At the PBEsol level, ordered Hf1.5Zr0.5NS (P3m1, #156) (constrained to the Hf3ZrC2S2 lattice) shows a density of states within about 0.2 eV of the Fermi level of 0.407 states/eV per atom.
At the PET-OMat-S (machine-learned potential) level, In2Ga3BP6 (Pmm2, #25) shows a lowest optical phonon at the zone centre (negative if imaginary) of 50.44 cm⁻¹, a mean lattice thermal conductivity at 300 K of 12.20 W/(m K) and a mean lattice thermal conductivity at 300 K with a single isotope of each element of 12.44 W/(m K).
According to PBEsol, silver aluminum sulfide (AgAlS2) (P-4m2, #115) (under an applied pressure of 1 GPa) has a static dielectric constant of 8.2.
At the PET-MAD-S 1.6 (machine-learned potential) level, intermetallic RuRh3 (I4/mmm, #139) shows a formation energy of 0.05 eV/atom.
At the PBEsol level, rubidium tantalum fluoride (RbTaF3) (Pm-3m, #221) ((001) plane strained biaxially by -0.75%) (remark: without LO-TO splitting) shows a highest zone-center phonon of 451 cm-1.
At the PBEsol level, V2ZnCu (P4mm) (remark: without LO-TO splitting) shows a highest zone-center phonon of 299 cm-1.
According to PET-OMAD-S+D3(BJ) (machine-learned potential), ordered LiGaSTe0.5Se0.5 (C2, #5) has a transverse speed of sound in a polycrystal of 2.091 km/s and an elastic Debye temperature of 250.4 K.
According to TM, Ti3ZrC2As2 (P3m1) (on the lattice of Ti3TaC2As2) has a calculated band gap of 0.00 eV.
At the r2SCAN level, intermetallic RhIrNi2Al4 (Pmm2, #25) shows a formation energy of -0.87 eV/atom.
At the PET-MAD-S 1.6 (machine-learned potential) level, Ti3VCN3 (P4mm) shows a formation energy of -1.59 eV/atom.
According to LDA, HfPtNiCu (F-43m) (remark: doubtful: it includes the strain energy of another functional's geometry) has a formation energy of -0.53 eV/atom.
According to DD-PBE0, rubidium nitride (RbN3) (R-3m, #166) has a calculated smallest direct gap of 7.807 eV.
According to PBEsol, ordered Ga0.5Al0.5P0.75Sb0.25 (C2, #5) has a lowest optical phonon at the zone centre (negative if imaginary) of 86.97 cm⁻¹.
According to r2SCAN, lithium scandium gallium selenide (Li2ScGaSe4) (I-4, #82) has a volume of 25.0 Å³/atom.
At the RPA@r2SCAN level, ordered Ga0.5Al1.5NP (Cmm2, #35) shows a formation energy of -0.76 eV/atom.
According to HSE06, intermetallic SrZn2Al2 (Fmmm, #69) has a density of states within about 0.4 eV of the Fermi level of 0.338 states/eV per atom.